monoclinic P21/c Hf₀.₅Zr₀.₅O₂ with 6.25% cation-site Sr doping and 3.12% of O sites vacant for charge compensation, in-plane lattice fixed to the polar phase's (111) plane at +2% biaxial strain, most stable orientation of this phase, one Hf₁₅Zr₁₅Sr₂O₆₂ special quasirandom structure | r2SCAN+rVV10 (remark: not checked against measurements) | theoretical band gap (counting any defect levels): 4.20 eV
180° polarization domain wall on (213̄0) in wurtzite-structure BN, IDB*-type boundary kinked every 2½ cells, advancing by displacement of its kinks, biaxially strained by +2% in the plane normal to the polar axis | r2SCAN+rVV10 (remark: not checked against measurements; small changes of the gap are unreliable) | theoretical band gap (of a single domain, on the supercell's k-mesh): 5.86 eV | theoretical band gap (with the walls, on the supercell's k-mesh): 5.89 eV | valence band edge relative to a single domain's: -0.01 eV | conduction band edge relative to a single domain's: 0.01 eV